Formula; Case; Method; Remark; Segregation energy relative to a substitutional site in bulk NiAl (negative = favorable segregation) [eV]
Cu substituting for Al at the Σ5 (210)[001] symmetric tilt grain boundary in NiAl with the CsCl structure; solute swapped for an Al atom 3.5 Å from the plane of the boundary, one per 0.73 nm² of boundary area; r2SCAN; not checked against measurements; 0.01